Simulation summary

We ran DFT-r2SCAN on Zr5Hg3 (P4/mmm) and found that its net spin moment (with spin-orbit coupling) is 0.00 μB per formula unit. We ran DFT-r2SCAN on Sc12Ni5Sb (Immm) and found that its net spin moment (with spin-orbit coupling) is 1.50 μB per formula unit. When Ba3Au (P4/mmm) is calculated with DFT-r2SCAN, the net spin moment (with spin-orbit coupling) is 0.25 μB per formula unit. We ran DFT-r2SCAN on VRhIrGa (I-4m2) and found that its net spin moment (with spin-orbit coupling) is 0.51 μB per formula unit. When La2MnTaN5 (Cmc21) is calculated with DFT-r2SCAN, the net spin moment (with spin-orbit coupling) is 0.27 μB per formula unit. We ran DFT-r2SCAN on Pd4Pt5Cu (P4/mmm) and found that its net spin moment (with spin-orbit coupling) is 0.00 μB per formula unit. We ran DFT-r2SCAN on Ca5Sn3 (I4/mcm) and found that its net spin moment (with spin-orbit coupling) is 0.41 μB per formula unit. We ran r²SCAN+U on CsK4Pu3O12 (C2/m) and found that its net spin moment (with spin-orbit coupling) is 2.82 μB per formula unit.